Calculated properties

transition-state theory on r2SCAN+rVV10 gives an isolated Ga adatom on single-layer WSe2 (remark: this method missed its lab check on barriers) a rate per path of hopping in the easiest direction (25 °C) of 8.7e+09 s⁻¹ and a rate per path of hopping in the easiest direction (100 °C) of 2.5e+10 s⁻¹.